DFT results

[DFT (r2SCAN)] Cs3H2F (space group Immm, no. 71), under 1.5 GPa pressure: lattice constant a = 4.259 Å, lattice constant b = 6.036 Å, lattice constant c = 12.86 Å, density = 4.215 g/cm³, mean distance to the nearest neighbour = 2.991 Å, mean distance from the Cs site to its 6 nearest neighbours = 3.021 Å